Simulation summary

compound, case, theory, remark, result
low-cristobalite SiO₂ (101) facet terminated by single silanols at 4.9/nm², "Si atom (in C3H11HfO3Si; bonded to O and 3 C) of the adsorbed product of the step Hf-O-H* + SiMe3(NMe2) → Hf-O-SiMe3* + HNMe2 (earlier: HfCl4 binds at O-H and loses Cl as HCl, then H2O replaces the grafted group's Cl with OH, releasing HCl (three times)), adsorbed at a surface density of 0.61 × 10¹⁴ per cm²", HSE06 ΔSCF on r2SCAN+rVV10 geometries, not checked against measurements; the product may have lower forms, Si 2p3/2 core-level shift relative to Si bonded to N and 3 C in gas-phase SiMe3(NMe2) 0.27 eV
clean amorphous InGaZnO₄ surface, "Si atom (bonded to 3 Cl and Si) of intact adsorbed Si2Cl6, adsorbed at a surface density of 0.86 × 10¹⁴ per cm²", HSE06 ΔSCF on r2SCAN+rVV10 geometries, "not checked against measurements; one small patch, and a learned potential made the glass; at best metastable, as a reacted form is lower", Si 2p3/2 CLS vs. the Si site with 3 Cl and one Si as bonded neighbors in gas-phase Si₂Cl₆ -0.83 eV
bare α-Al₂O₃ (0001) substrate, "Si atom (bonded to 3 C and Cl) of intact adsorbed SiMe3Cl, adsorbed at a surface density of 0.73 × 10¹⁴ per cm²", r2SCAN ΔSCF on r2SCAN+rVV10 geometries, "not checked against measurements; at best metastable, as a reacted form is lower", Si 2p3/2 binding energy minus that of Si bonded to 3 C and one Cl in Si(CH3)3Cl gas 0.12 eV; initial-state part of the Si 2p3/2 shift (relative to Si bonded to 3 C and Cl in gaseous SiMe3Cl) 0.93 eV; final-state (screening) part of the Si 2p3/2 shift (relative to Si bonded to 3 C and Cl in gaseous SiMe3Cl) -0.81 eV
Ru(0001) surface with a 1/4 ML p(2×2) oxygen adlayer in hcp hollow sites, "Si atom (in HISi; bonded to H and I, and to O and Ru of the surface) of reacted SiH2I2 (split into HISi (on O and Ru), H (on Ru) and I (on Ru)), adsorbed at a surface density of 0.99 × 10¹⁴ per cm²", RPBE ΔSCF on r2SCAN+rVV10 geometries, not checked against measurements; other products may be lower, Si 2p3/2 core-electron binding energy shift (ΔCEBE) from Si attached to 2 H and 2 I in an isolated SiH₂I₂ molecule after adding the work function of the surface without adsorbate -2.77 eV
adsorbate-free Ir (111) facet, "Si atom (in C6H14NSi; bonded to N, and to 3 Ir of the surface) of reacted SiH3(NiPr2) (split into C6H14NSi (on Ir) and 3 × H (on Ir)), adsorbed at a surface density of 0.98 × 10¹⁴ per cm²", PBEsol ΔSCF on r2SCAN+rVV10 geometries, not checked against measurements; other products may be lower, ΔBE(Si 2p3/2) vs. Si bonded to 3 H and N in SiH₃(NiPr₂)(g) (adsorbate-free surface work function added) -0.90 eV
β-Si3N4(0001) with 6.0 OH and 6.0 NH per nm², "Si atom (in C3H9Si; bonded to 3 C, and to O of the surface) of the adsorbed product of the step O-H* + SiMe3(NMe2) → O-SiMe3* + HNMe2, coverage 0.67 per nm²", r2SCAN ΔSCF on r2SCAN+rVV10 geometries, "not checked against measurements; the surface is metastable, as it has a lower form; the product may have lower forms", Si 2p3/2 core-level shift relative to Si bonded to N and 3 C in gas-phase SiMe3(NMe2) 0.64 eV; initial-state part of the Si 2p3/2 shift (relative to Si bonded to N and 3 C in gaseous SiMe3(NMe2)) 1.37 eV; final-state (screening) part of the Si 2p3/2 shift (relative to Si bonded to N and 3 C in gaseous SiMe3(NMe2)) -0.73 eV
"bare Si(100), with buckled dimers (p(2×2))", "Si atom (in C2H6ClSi; bonded to 2 C and Cl, and to Si of the surface) of reacted SiMe2Cl2 (split into C2H6ClSi (on Si) and Cl (on Si)), coverage 0.85 per nm²", PBEsol ΔSCF on r2SCAN+rVV10 geometries, not checked against measurements; other products may be lower, core-level Si 2p3/2 binding-energy shift (relative to Si bonded to 2 C and 2 Cl in gaseous SiMe2Cl2) -2.26 eV
bare RuAl(110), "Si atom (in SiH2; bonded to 2 H, and to 2 Ru of the surface) of reacted SiH4 (split into SiH2 (on Ru) and 2 × H (on Ru)), coverage 1.00 per nm²", PBEsol ΔSCF on r2SCAN+rVV10 geometries, not checked against measurements; other products may be lower, "Si 2p3/2 binding energy shift relative to Si bonded to 4 H in gas-phase SiH₄, with the work function of the adsorbate-free surface added -3.44 eV"
clean NiAl(110), "Si atom (bonded to 3 H, and to 2 Ni of the surface) of intact adsorbed SiH3, adsorbed at a surface density of 1.08 × 10¹⁴ per cm²", PBEsol ΔSCF on r2SCAN+rVV10 geometries, not checked against measurements, "Si 2p3/2 binding energy shift relative to Si bonded to 4 H in gas-phase SiH₄, with the work function of the adsorbate-free surface added -2.54 eV"
"bare CoSi2(111), ending in a Si-Co-Si trilayer", "Si atom (in H7NSi3; bonded to 3 H and N) of reacted trisilylamine (split into H7NSi3 (on Co and Si), H (on Co) and H (on Co and Si)), coverage 0.91 per nm²", RPBE ΔSCF on r2SCAN+rVV10 geometries, not checked against measurements; other products may be lower, ΔBE(Si 2p3/2) vs. Si bonded to 3 H and N in SiH₃(NSi₂H₆)(g) (adsorbate-free surface work function added) -0.98 eV
hydroxylated (1̄11) surface of monoclinic HfO₂ with 2.3 terminal and 2.3 bridging OH groups per nm², "Si atom (in SiH3; bonded to 3 H, and to 2 O of the surface) of reacted SiH3Cl (split into SiH3 (on Hf and O) and Cl (on Hf)), adsorbed at a surface density of 0.76 × 10¹⁴ per cm²", HSE06 ΔSCF on r2SCAN+rVV10 geometries, not checked against measurements; other products may be lower, Si 2p3/2 core-level shift with respect to gaseous SiH₃Cl (its Si bound to 3 H and Cl) -1.35 eV